1. In$_2$Ga$_2$SSe$_3$ [Pm], 2D sheet, thickness 1 layer: r2SCAN+D3(BJ) (remark: doubtful) hole mass (harmonic mean over directions) 3.369 m_e
2. Cs4F3Br [Pmmm]: r²SCAN electron effective mass 0.43 electron masses
3. CrAl$_7$ [Fm$\bar{3}$m], neutral Al-on-Cr antisite ($\mathrm{Al_{Cr}}$), 32-atom host supercell: mBEEF density of states within about 0.4 eV of the Fermi level 0.363 states/eV per atom, spin polarisation near the Fermi level -5.64 %, net spin moment of the cell 11.38 μB, largest spin moment on one atom 3.455 μB
4. Co$_3$RuAg$_6$Cu$_6$ [Pm]: HSE12 computed band gap 0.0 eV